Simulation summary

Ga<sub>5</sub>PAs<sub>2</sub>Sb<sub>2</sub> (space group R3m) by HSE06 (remark: doubtful: it includes the strain energy of another functional's geometry) → formation energy -0.33 eV per atom
BaNb2O6 (space group C2/m), -1.6% uniaxial strain along [001] by PBEsol (remark: without LO-TO splitting) → highest zone-center phonon 838 cm⁻¹
MgCd<sub>2</sub>Zn<sub>2</sub>O<sub>5</sub> (space group R3m), +2% biaxial strain in the (10-10) plane by HSE06 → volume 13.8 Å³ per atom
ordered InP<sub>0.25</sub>Sb<sub>0.75</sub> (space group R3m), -4.5% biaxial strain in the (0001) plane by r²SCAN → volume 30.7 Å³ per atom